First-principles data

compound & system & theory & remark & ΔHr at 298 K [eV] \\
\hline
net reaction RhF6 (gas) + 3 H2O (gas) ⟶ Rh (solid) + 3/2 O2 (gas) + 6 HF (gas) & - & CCSD(T) with measured sublimation enthalpies & - & -3.17 \\
the reaction 2 Co(acac)3(g) + 11 SiCl4(g) → Co2Si(s) + 10 SiCl2(g) + 9 C2H2(g) + 12 CO(g) + 24 HCl(g) & acac: acetylacetonate & ωB97M-V with measured sublimation enthalpies and rev-vdW-DF2's formation energy of the solid & this method missed its lab check & 65.01 \\
the reaction Ru(EtCp)2(g) + Al(C2H5)3(g) → RuAl(s) + 11/6 EtCpH(g) + 7/2 C2H4(g) + 1/6 CH4(g) & EtCpH: 1-ethylcyclopentadiene & CCSD(T) with measured sublimation enthalpies and rev-vdW-DF2's formation energy of the solid & - & 1.63 \\
the reaction 9 Cu(P(CH3)3)Cp(g) + 7 Al(CH3)3(g) → Cu9Al4(s) + 3 Al(CH3)2Cp(g) + 6 CpH(g) + 9 P(CH3)3(g) + 15/2 C2H4(g) + 9/2 H2(g) & - & ωB97M-V with measured sublimation enthalpies and rev-vdW-DF2's formation energy of the solid & this method missed its lab check & 2.06 \\